compound  space group  case  method  remark  result
Ti2VPt  P4/mmm  -  DFT (r2SCAN)  -  near-Fermi-level density of states (DOS, window half-width ≈ 0.2 eV) 0.864 states/eV per atom; ⟨vF⟩ 3.663 10⁵ m/s; isotropically averaged Drude plasma energy 5.206 eV; intraband plasma frequency ωp (E ∥ ab) 5.737 eV; ħω_p,c 3.937 eV; orientationally averaged ρλ figure of merit 8.376 10⁻¹⁶ Ω m²
AgPtPd2  P4/mmm  -  hybrid DFT (HSE06)  doubtful  near-Fermi-level density of states (DOS, window half-width ≈ 0.2 eV) 0.657 states/eV per atom; ⟨vF⟩ 4.280 10⁵ m/s
Ag2InGa  P4/mmm  at the lattice parameters of Mg2InGa  hybrid DFT (HSE06)  -  near-Fermi-level density of states (DOS, window half-width ≈ 0.2 eV) 0.320 states/eV per atom
Mg2LuAg  F-43m  at the lattice parameters of Mg2LaAg  hybrid DFT (HSE06)  -  near-Fermi-level density of states (DOS, window half-width ≈ 0.2 eV) 0.574 states/eV per atom; ⟨vF⟩ 6.719 10⁵ m/s
In2AuAg  Fm-3m  on the lattice of Mg2AuAg  HSEsol  -  near-Fermi-level density of states (DOS, window half-width ≈ 0.2 eV) 0.353 states/eV per atom
TaNb3C4  Pm-3m  -  WC  -  near-Fermi-level density of states (DOS, window half-width ≈ 0.2 eV) 0.363 states/eV per atom
Mg4TaO5  I4/m  -  TASK  -  near-Fermi-level density of states (DOS, window half-width ≈ 0.2 eV) 0.476 states/eV per atom
RuPt  P4/mmm  -  r²SCAN-L  -  near-Fermi-level density of states (DOS, window half-width ≈ 0.2 eV) 1.502 states/eV per atom; ⟨vF⟩ 4.497 10⁵ m/s
Rh2LiSi2  P4/mbm  -  DFT-LDA  -  near-Fermi-level density of states (DOS, window half-width ≈ 0.2 eV) 0.229 states/eV per atom
TiVMo2O6  R3  -  SOGGA  doubtful: the run may have ended in a false, metastable or unconverged electronic or spin state  near-Fermi-level density of states (DOS, window half-width ≈ 0.2 eV) 0.813 states/eV per atom; maximum local spin moment 0.790 Bohr magnetons
GaSH  P-6m2  -  hybrid DFT (HSE06)  -  near-Fermi-level density of states (DOS, window half-width ≈ 0.2 eV) 0.181 states/eV per atom; ⟨vF⟩ 9.948 10⁵ m/s
TaNbMo2  Pm  -  vdW-DF-cx  -  near-Fermi-level density of states (DOS, window half-width ≈ 0.2 eV) 0.654 states/eV per atom; ⟨vF⟩ 6.114 10⁵ m/s
Al4N3P  P3m1  at 3 GPa  TM  -  near-Fermi-level density of states (DOS, window half-width ≈ 0.2 eV) 0.078 states/eV per atom
Ti2MoPt  Fm-3m  at the lattice parameters of Hf2MoPt  DFT (PBEsol)  -  near-Fermi-level density of states (DOS, window half-width ≈ 0.2 eV) 0.490 states/eV per atom; ⟨vF⟩ 3.053 10⁵ m/s
Sc2Co3Ga  R-3m  -  r²SCAN+SOC  -  near-Fermi-level density of states (DOS, window half-width ≈ 0.2 eV) 1.140 states/eV per atom
BaPd2Sn2  C2/m  +1.6% uniaxial strain parallel to [100]  hybrid DFT (HSE06)  -  near-Fermi-level density of states (DOS, window half-width ≈ 0.2 eV) 0.459 states/eV per atom; total energy per atom referenced to zero strain 1.216 meV per atom; σ (uniaxial, tension positive) 0.798 GPa
Y4CS2  Cmmm  -  DFT (PBEsol)  -  near-Fermi-level density of states (DOS, window half-width ≈ 0.2 eV) 0.565 states/eV per atom; Hill shear modulus 54.00 GPa; Young's modulus (Voigt–Reuss–Hill average) 133.4 GPa; VRH Poisson's ratio 0.235; polycrystalline longitudinal sound velocity 5.779 km s⁻¹; vt (polycrystal) 3.400 km s⁻¹
RhNiHg2  P4/mmm  -  hybrid DFT (HSE06)  -  near-Fermi-level density of states (DOS, window half-width ≈ 0.2 eV) 0.192 states/eV per atom; ⟨vF⟩ 8.762 10⁵ m/s; Hill shear modulus 52.92 GPa; Young's modulus (Voigt–Reuss–Hill average) 141.9 GPa; second-order elastic constant C11 238.9 GPa; second-order elastic constant C12 76.36 GPa
PtPdTe3S  P3m1  -  rev-vdW-DF2  -  near-Fermi-level density of states (DOS, window half-width ≈ 0.2 eV) 0.522 states/eV per atom
Al4PN2Sb  Pm  -  DFT (PBEsol)  -  near-Fermi-level density of states (DOS, window half-width ≈ 0.2 eV) 0.141 states/eV per atom
AgCu2AsO4  I-42m  -  DFT (PBEsol)  -  near-Fermi-level density of states (DOS, window half-width ≈ 0.2 eV) 0.812 states/eV per atom
MoP2  C2/m  -  BEEF-vdW  -  near-Fermi-level density of states (DOS, window half-width ≈ 0.2 eV) 0.246 states/eV per atom
Pd2CuIn  P4/mmm  -  hybrid DFT (HSE06)  -  near-Fermi-level density of states (DOS, window half-width ≈ 0.2 eV) 0.215 states/eV per atom; ⟨vF⟩ 7.689 10⁵ m/s
Mo2N  R-3m  P = 8 GPa  DFT-LDA  -  near-Fermi-level density of states (DOS, window half-width ≈ 0.2 eV) 0.545 states/eV per atom; ⟨vF⟩ 4.339 10⁵ m/s